With PET-MAD-S 1.6 (machine-learned potential), we obtain for In2S3 (R-3c) a relative energy vs. the I41/amd polymorph of 27.48 meV per atom. Calculations on sodium lanthanum sulfide (I41/amd, #141) (started as Fdd2) with SevenNet-0+D3(BJ) (machine-learned potential) yield a relative energy vs. the I41/amd polymorph of 0.000 meV per atom. Calculations on FeCo (Pm-3m, #221) with PET-OMat-S (machine-learned potential) yield a relative energy vs. the I41/amd polymorph of -102.5 meV per atom. With PET-OMat-S (machine-learned potential), we obtain for β-thorium disilicide a relative energy vs. the I41/amd polymorph of -1.60 meV per atom.